Computed values

Calculations on Be on Ga's site next to P on N's site in wurtzite GaN in P63mc (charge 0, spin 1/2, about Cs symmetry, nucleus: Ga with 4 N at 1.97 to 1.98 Å, 3.14 Å from the atom with the most spin) with r2SCAN on HSE06 geometries yield a quadrupole coupling eQVzz/h of ⁶⁹Ga of 7.13 MHz and a net spin on the atom (in its Voronoi cell) of -0.001 electrons.
With PBEsol on HSE06 geometries, we obtain for the (Al$_{Ga}$–Ca$_{Ga}$) defect complex in beta-gallium sesquioxide in C2/m, monoclinic (charge +1, spin 1, on the Ga site with 6 O at a mean 2.00 Å and the Ga site with 6 O at a mean 2.00 Å, about C1 symmetry, nucleus: Ga with 6 O at 1.93 to 2.07 Å, 2.07 Å from the atom with the most spin) a quadrupole coupling eQVzz/h of ⁶⁹Ga of 10.4 MHz and a net spin on the atom (in its Voronoi cell) of -0.004 electrons.